Calculated properties

Within DFT-r2SCAN, Li₃Ti₃Ta₅Ir₈Si₈ in R3m is found to have a D_calc of 11.25 g cm⁻³ and a cohesive energy per atom of 6.53 eV atom⁻¹.
TaTe2 in P-3 (no spin) was studied in r2SCAN+rVV10, where its D_calc equals 8.83 g cm⁻³ and its DOS at EF equals 0.422 per eV per atom. In experiments on TaTe2 (monoclinic, C2/m), the density is 9.4 g/cm³ (298 K).
Within DFT-r2SCAN, Mn₅Ge₄O₁₈ in C2/m is found to have a D_calc of 5.59 g cm⁻³, a ΔE vs. competing phases of 5 meV atom⁻¹ and a cohesive energy per atom of 4.99 eV atom⁻¹.
ZrAuGa in P6̄m2 was studied in DFT-r2SCAN, where its D_calc equals 10.70 g cm⁻³, its ΔE vs. competing phases equals -37 meV atom⁻¹, its cohesive energy per atom equals 4.65 eV atom⁻¹ and its DOS at EF equals 0.30 per eV per atom.
Within DFT-r2SCAN, Ba₂Cu₄AlSi in P3̄m1 is found to have a D_calc of 5.49 g cm⁻³, a ΔE vs. competing phases of 14 meV atom⁻¹, a cohesive energy per atom of 3.74 eV atom⁻¹ and a DOS at EF of 0.36 per eV per atom.
OsIr in P4/mmm was studied in DFT-r2SCAN, where its D_calc equals 22.48 g cm⁻³, its ΔE vs. competing phases equals 68 meV atom⁻¹, its cohesive energy per atom equals 7.57 eV atom⁻¹ and its DOS at EF equals 0.78 per eV per atom.
Na₆Ba₂SrTe₆ in Pnma was studied in r2SCAN+rVV10, where its D_calc equals 4.06 g cm⁻³, its ΔE vs. competing phases equals 144 meV atom⁻¹ and its cohesive energy per atom equals 3.24 eV atom⁻¹.
Within DFT-r2SCAN, RuSn4Te2 in P-3m1 is found to have a D_calc of 6.84 g cm⁻³, a ΔE vs. competing phases of 155 meV atom⁻¹, a cohesive energy per atom of 3.48 eV atom⁻¹ and a DOS at EF of 0.60 per eV per atom.
MnCu₄O₂ in R3̄ was studied in DFT-r2SCAN, where its D_calc equals 7.47 g cm⁻³, its ΔE vs. competing phases equals 112 meV atom⁻¹, its cohesive energy per atom equals 4.25 eV atom⁻¹ and its DOS at EF equals 0.22 per eV per atom.
Within DFT-r2SCAN, La₂In₃Pb₅ in Cmmm is found to have a D_calc of 9.33 g cm⁻³, a ΔE vs. competing phases of 66 meV atom⁻¹, a cohesive energy per atom of 3.31 eV atom⁻¹ and a DOS at EF of 0.50 per eV per atom.
Within DFT-r2SCAN, Ti23N30 in C2/m is found to have a D_calc of 4.53 g cm⁻³, a ΔE vs. competing phases of 64 meV atom⁻¹, a cohesive energy per atom of 6.41 eV atom⁻¹ and a DOS at EF of 0.15 per eV per atom.
Within r2SCAN+U+rVV10, Pb2NiF6 in P-3m1 is found to have a D_calc of 8.39 g cm⁻³ and a ΔE vs. competing phases of 42 meV atom⁻¹.